Simulation summary

With LAK, we obtain for trigonal SrAg2S2 (P-3m1) a hole effective mass m_h* harmonically averaged over directions of 0.523 m0.
With HISS+SOC, we obtain for the (100) surface of BaBiS2F (P4/nmm) (8.4 Å film) a calculated E_gap of 1.80 eV.
Calculations on the (100) tetragonal La2Pd2Sn surface (P4/mbm) (d_slab = 7.8 Å) with TM (remark: doubtful: it includes the strain energy of another functional's geometry) yield a surface energy σ of 1.33 J m-2.
Calculations on an As-on-P substitution (site 3 of 3) in orthorhombic La2Ni4GeP3 (Cmm2) (sublattice concentration 1/9) with r2SCAN yield an electronic density of states near the Fermi level (within about 0.4 eV) of 0.494 states/eV per atom.
Calculations on the (100) tetragonal CoAg2Al2 surface (I4mm) (d_slab = 11.8 Å) with r2SCAN yield a surface energy σ of 1.38 J m-2.
Calculations on Ti4Pt2Si3Ge (Amm2) with r2SCAN yield a calculated E_gap of 0.00 eV.
With PBEsol, we obtain for tetragonal HfTiNbMn3 (I4/mmm) a V/N of 14.0 Å³/atom.
With MS-PBEl, we obtain for the (100) tetragonal YFe4As2 surface (P42/mnm) (d_slab = 3.6 Å) (remark: doubtful: it includes the strain energy of another functional's geometry) a surface energy σ of 1.44 J m-2.
Calculations on orthorhombic ZrIrP (Pnma) with r2SCAN+SOC (remark: doubtful: it includes the strain energy of another functional's geometry) yield a ΔE_f of -1.25 eV per atom.
Calculations on a Sc-on-Zr substitution in monoclinic ZrNi2Al5 (C2/m) (sublattice concentration 1/4) with HSE06 yield an electronic density of states near the Fermi level (within about 0.4 eV) of 0.223 states/eV per atom.
Calculations on C substituting for N (4-fold site) in NaN3 (R-3m) (1 in 39) with B1WC yield a calculated max. energy gap near E_F of 2.838 eV, a calculated HOMO-LUMO energy gap ΔE_HL of 1.836 eV, a total magnetization of the cell of 1 μB and a highest spin moment of any atom of 0.412 μB.
Calculations on a Li-on-Sc substitution in rock-salt ScN (sublattice concentration 1/16) with PBEsol yield a substitution energy of 5.82 eV.
Calculations on monoclinic SrCaAu3Ag (C2) with vdW-DF yield an electronic density of states near the Fermi level (within about 0.4 eV) of 0.345 states/eV per atom.
With HSE06, we obtain for hexagonal Cd2Cu3Ga (P63/mmc) (remark: doubtful: it includes the strain energy of another functional's geometry) a ΔE_f of -0.11 eV per atom.
With LDA, we obtain for a Sn-on-Ge substitution (8-fold site) in trigonal Pd25Ge9 (P-3) (sublattice concentration 1/9) (remark: doubtful: it includes the strain energy of another functional's geometry) a substitution energy of 0.28 eV.
With rev-vdW-DF2, we obtain for monoclinic ZrTiTe4 (P2/m) a calculated E_gap of 0.00 eV.
With HSE06, we obtain for neutral Y on the Sc site in Y3Sc2Al3O12 garnet (80-atom cell, μ_i = μ_i(pure element)) a ΔE_f of 0.75 eV.
With HSE06, we obtain for a neutral O vacancy in orthorhombic HMnOCl (Cmc21) (32 atoms per supercell) a calculated max. energy gap near E_F of 4.542 eV, a calculated HOMO-LUMO energy gap ΔE_HL of 4.542 eV, a total magnetization of the cell of 0.000 μB and a highest spin moment of any atom of 4.453 μB.
With GAM, we obtain for the (010) monoclinic RhCu5 surface (C2/m) (d_slab = 5.4 Å) a vacuum work function of 4.47 eV.
Calculations on neutral Mg on the Pd site (5-fold site) in tetragonal Sr2MgPd3Ge4 (P-4m2) (30-atom cell, μ_i = μ_i(pure element)) with r2SCAN yield a ΔE_f of 1.07 eV.
Calculations on rhombohedral BaNiF6 (R-3m) with r2SCAN+rVV10 yield a V/N of 13.2 Å³/atom.
Calculations on orthorhombic Zr6SnGeSi2 (Amm2) with MACE-MPA-0 (machine-learned potential) yield a G_Hill of 81.12 GPa, a Young's modulus E in the Hill approximation of 198.1 GPa, a highest Gamma-point phonon wavenumber of the calculated cell of 321.9 cm⁻¹, an energy of mixing ΔE_mix (reference states: Zr3GeSi and Zr3SnSi, both in space group Cmmm) of 7.873 meV atom⁻¹, a Voigt-Reuss-Hill Poisson ratio ν_VRH of 0.221 and a polycrystalline longitudinal elastic wave velocity v_l of 5.845 km s⁻¹.
Calculations on monoclinic Co3Ga2SnGe (C2/c) with PET-OMat-S (machine-learned potential) yield a ΔE_f of -0.14 eV per atom.
Calculations on the (001) monoclinic ScIrO4 surface (P21/c) (d_slab = 10.6 Å) with HSE06 (remark: doubtful) yield a calculated E_gap of 0.24 eV.
Calculations on a Pb-on-Sc substitution in tetragonal BaSc2O4 (I41/amd) (sublattice concentration 1/8) with OFR2 yield a calculated max. energy gap near E_F of 2.294 eV and a calculated HOMO-LUMO energy gap ΔE_HL of 0.000 eV.
Calculations on a neutral P vacancy in orthorhombic La3PSe2 (Immm) (30-atom cell, μ_i = μ_i(pure element)) with HSE06 (remark: doubtful: it includes the strain energy of another functional's geometry) yield a ΔE_f of 4.26 eV.
With r2SCAN, we obtain for the (101) tetragonal NbRh surface (P4/mmm) (d_slab = 11.4 Å) (remark: doubtful: the cells may differ in a second way, such as a distortion that only some of them made, so their differences needn't come from the stated change) a surface energy σ of 2.25 J m-2.
Calculations on a (001) film of Y5Ir2 (about 7 Å thick, with Cu for the outermost Ir) with HSE06 yield an electronic density of states near the Fermi level (within about 0.2 eV) of 0.920 states/eV per atom.
Calculations on Fe substituting for Pt in PtAuCuIn (I-4m2) (1 in 8) with r2SCAN (remark: doubtful) yield a total magnetization of the cell of 2.775 μB.
Calculations on the (110) monoclinic Tl2ReCl2Br4 surface (C2/m) (d_slab = 17.2 Å) with HSE06 (remark: not the ground state) yield a highest spin moment of any atom of 2.104 μB.
Calculations on a neutral In vacancy (site 7 of 7) in monoclinic In7AlP4As4 (Pm) (32-atom cell, μ_i = μ_i(pure element)) with HSE06 (remark: doubtful: it includes the strain energy of another functional's geometry) yield a ΔE_f of 4.46 eV.
Calculations on a neutral Ir vacancy in monoclinic SrIrCuO5 (C2/c) (32-atom cell, μ_i = μ_i(pure element)) with r2SCAN (remark: doubtful: the cell, or its vacuum, may be too small for this result) yield a ΔE_f of 5.96 eV.